Simulation summary

1. Ag2SiTe3 (Cm): OFR2 calculated largest energy gap near the Fermi level 0.573 eV, calculated E_LUMO − E_HOMO 0.573 eV